{"formula": "Ti₂ZrHfO₈", "sg": "#6", "case": "ε_[010] = +0.75%, uniaxial", "xc": "HSE06+D3(BJ)", "calculated direct gap Eg,dir [eV]": 4.653}